Calculated properties

formula  space group  method  result
Mg₃Ni₆Si₅  #59  r2SCAN  interband ε2 (0.5 eV) 106; interband ε2 (0.75 eV) 45; interband ε2 (1 eV) 33; interband ε2 (1.25 eV) 22; interband ε2 (1.5 eV) 16; interband ε2 (2 eV) 14
Zr₄CSb₂N  #164  r2SCAN  interband ε2 (0.5 eV) 52; interband ε2 (0.75 eV) 35; interband ε2 (1 eV) 27; interband ε2 (1.25 eV) 29; interband ε2 (1.5 eV) 28; interband ε2 (2 eV) 16
Mg₆CuIn  #139  r2SCAN  interband ε2 (0.5 eV) 103; interband ε2 (0.75 eV) 86; interband ε2 (1 eV) 51; interband ε2 (1.25 eV) 27; interband ε2 (1.5 eV) 27; interband ε2 (2 eV) 13
AgTeSe₂  #107  r2SCAN  interband ε2 (0.5 eV) 101; interband ε2 (0.75 eV) 37; interband ε2 (1 eV) 18; interband ε2 (1.25 eV) 12; interband ε2 (1.5 eV) 13; interband ε2 (2 eV) 30
Hf₃In₄  #127  r2SCAN  interband ε2 (0.5 eV) 67; interband ε2 (0.75 eV) 59; interband ε2 (1 eV) 44; interband ε2 (1.25 eV) 34; interband ε2 (1.5 eV) 26; interband ε2 (2 eV) 26
TaZn₈  #139  r2SCAN  interband ε2 (0.5 eV) 61; interband ε2 (0.75 eV) 32; interband ε2 (1 eV) 22; interband ε2 (1.25 eV) 27; interband ε2 (1.5 eV) 36; interband ε2 (2 eV) 29
RhV₂S₆  #12  r²SCAN+rVV10  interband ε2 (0.5 eV) 19; interband ε2 (0.75 eV) 8.4; interband ε2 (1 eV) 11; interband ε2 (1.25 eV) 14; interband ε2 (1.5 eV) 14; interband ε2 (2 eV) 12
zirconium monogermanide  #63  r2SCAN  interband ε2 (3 eV) 13; interband ε2 (5 eV) 12